Simulation summary

formula & case & method & remark & longitudinal sound speed along c at open circuit [km/s] \\
\hline
Al-doped wurtzite Ga$_{0.75}$Sc$_{0.25}$N with Al on 16.7% of cation sites & σ = 0, single SQS configuration, Ga$_{28}$Sc$_{12}$Al$_{8}$N$_{48}$ & HSE06 hybrid DFT & not checked against measurements & 7.71 \\
cation-deficient wurtzite ZnO with 4.17% of cation sites vacant to compensate Y on 8.33% of cation sites & σ = 0, single SQS configuration, Zn$_{42}$Y$_{4}$O$_{48}$ & HSE06 hybrid DFT & not checked against measurements & 5.24 \\
wurtzite AlN with As on 8.33% of the anion sites & stress-free, Al48N44As4 cell & r²SCAN+rVV10 & - & 10.58 \\
Ca and Ti co-doped wurtzite AlN (16.7% and 16.7% of cation sites, respectively) & (0001) layer biaxially strained by +1%, one Al$_{32}$Ca$_{8}$Ti$_{8}$N$_{48}$ quasirandom cell, no configurational averaging & r²SCAN+rVV10 & not checked against measurements & 8.71 \\
La-doped wurtzite AlN with La on 16.7% of cation sites & (0001) layer biaxially strained by +1%, one Al$_{40}$La$_{8}$N$_{48}$ quasirandom cell, no configurational averaging & DFT (PBEsol) & not checked against measurements & 8.35 \\
Li and Hf co-doped wurtzite AlN (8.33% and 16.7% of cation sites, respectively) & σ = 0, single SQS configuration, Al$_{36}$Hf$_{8}$Li$_{4}$N$_{48}$ & r²SCAN+rVV10 & - & 7.73 \\
Gd-doped wurtzite Al$_{0.75}$Sc$_{0.25}$N with Gd on 16.7% of cation sites & σ = 0, single SQS configuration, Al$_{28}$Sc$_{12}$Gd$_{8}$N$_{48}$ & r²SCAN+rVV10 & - & 7.41 \\
cation-deficient wurtzite Al$_{0.75}$Sc$_{0.25}$N with 2.08% of cation sites vacant to compensate Si on 6.25% of cation sites & (0001) layer biaxially strained by +2%, one Al$_{32}$Sc$_{12}$Si$_{3}$N$_{48}$ quasirandom cell, no configurational averaging & r²SCAN+rVV10 & not checked against measurements & 8.91 \\
cation-deficient wurtzite Zn$_{0.67}$Mg$_{0.33}$O with 2.08% of cation sites vacant to compensate Sc on 4.17% of cation sites & σ = 0, single SQS configuration, Zn$_{29}$Mg$_{16}$Sc$_{2}$O$_{48}$ & DFT (PBEsol) & not checked against measurements & 6.37 \\
B and Gd co-doped wurtzite AlN (8.33% and 8.33% of cation sites, respectively) & σ = 0, single SQS configuration, Al$_{40}$B$_{4}$Gd$_{4}$N$_{48}$ & DFT (PBEsol) & - & 9.23 \\
wurtzite AlN with Gd on 16.7% of the cation sites & (0001) film at +1% biaxial strain, one quasi-random Al40Gd8N48 cell & DFT-LDA & not checked against measurements & 8.23 \\
Be-doped wurtzite ZnO with Be on 25% of cation sites & σ = 0, single SQS configuration, Zn$_{36}$Be$_{12}$O$_{48}$ & HSE06 hybrid DFT & not checked against measurements & 6.67 \\